Calculated properties

CaPdGa₂Sn [Fmm2] by hybrid DFT (HSE06) => density of states N(E) averaged over approximately E_F ± 0.4 eV 0.265 states/eV per atom
Pt8Ag [I4/mmm] by rev-vdW-DF2 => density of states N(E) averaged over approximately E_F ± 0.4 eV 1.404 states/eV per atom
RhCu₅ [P2/m] by HISS => density of states N(E) averaged over approximately E_F ± 0.4 eV 0.256 states/eV per atom
Sc₃Ti₃Ru₂Al₄ [I4/mmm] by r²SCAN+D3(BJ)-ATM => density of states N(E) averaged over approximately E_F ± 0.4 eV 0.717 states/eV per atom